Computed values

PBE run on ScAl2GaO6 (R3) finished: theoretical electronic band gap = 4.68 eV
LDA run on Mg₂H₂O₃ (P3̄m1), sheet, thickness 1 layer finished: theoretical electronic band gap = 2.73 eV